Simulation summary

r2SCAN+rVV10 predicts that the reaction SiHCl3(g) → SiCl3* + H* (dissociative adsorption) at neighbouring atoms of two dimers in one row (bare Si and bare Si) on 2×1-reconstructed Si(001), otherwise H-terminated (lateral cell area of 2.36 nm²) (remark: not checked against measurements) has an adsorption energy before reaction (negative if bound) of -0.36 eV and a product energy referenced to the separated reactants of -2.65 eV.

HSE06-D3(BJ)//r2SCAN+rVV10 predicts that the etch step (*O)3SiF + FNO(g) → (*O)2SiF2 + *ONO (FNO breaking the Si-O back bond) on a-SiO$_2$ (4.1 OH/nm²) (Si site with initial bond lengths Si-F 1.58 Å and Si-O 1.60, 1.61, 1.63 Å, breaking the 1.60 Å bond, 1.45 nm² cell) (remark: not checked against measurements; one patch of a glass that a learned potential made; one site of one small amorphous model; the reference surface relaxed to a lower form; the surface is metastable, as it has a lower form) has a reactant adsorption energy (negative if bound) of -0.38 eV, a relative energy of the product (separated reactants = 0) of 0.14 eV and a relative energy of the product at the best site found (separated reactants as zero) of -1.32 eV.